First-principles data

1. (100)-oriented Si₀.₅Ge₀.₅ with a 2×1 surface whose dimer atoms each carry one H, etch step (*Ge)2(*SiH)GeH + NF2(g) → (*Ge)2(*SiH)Ge• + NHF2(g) (NF2• taking H), periodic slab with a lateral area of 1.22 nm²: RPBE//r2SCAN+rVV10 (remark: not checked against measurements; one random arrangement of the alloy) pre-reaction adsorption energy (negative = favorable) 0.14 eV, reaction energy from separated reactants to separated products -0.19 eV, final-state energy relative to the separated reactants (products still adsorbed) -0.10 eV, desorption energy of the gas-phase product -0.10 eV
2. hydroxylated α-quartz SiO₂(0001) with 9.7 geminal silanols per nm², etch step (*O)2Si(OH)2 + SF4(g) → (*O)2SiF(OH) + SF3(OH)(g) (SF4 replacing OH), lateral cell area of 1.44 nm²: ωB97M-V//r2SCAN+rVV10 (remark: not checked against measurements) pre-reaction adsorption energy, negative for a bound state -0.30 eV, reaction energy from the separated reactants to the separated products -0.27 eV, reaction energy ΔE = E(separated products) − E(separated reactants), best site found -0.36 eV, E(adsorbed products) − E(separated reactants) -0.23 eV, product desorption energy -0.04 eV
3. Si(111) with a single hydrogen atom chemisorbed on each first-layer silicon atom, etch step (*Si)SiH2(OH) + H2O(g) → *SiH + SiH2(OH)2(g) (H2O breaking the last Si-Si back bond), periodic slab with a lateral area of 1.15 nm²: rev-vdW-DF2//r2SCAN+rVV10 (remark: not checked against measurements) pre-reaction adsorption energy (negative = favorable) -0.37 eV, reaction energy from separated reactants to separated products -0.68 eV, final-state energy relative to the separated reactants (products still adsorbed) -0.85 eV, desorption energy of the gas-phase product 0.16 eV
4. otherwise H-passivated 4H-SiC(0001̄) surface with bilayer-high steps, reaction AlCl3(g) → AlCl2* + Cl* (dissociative adsorption; AlCl2 goes to the C atom and Cl to the Si atom) at an atom of a step's edge and the lower terrace's nearest (bare Si and bare C), 2.62 nm² slab cell: RPBE//r2SCAN+rVV10 (remark: not checked against measurements) adsorption energy prior to reaction, negative for binding -2.00 eV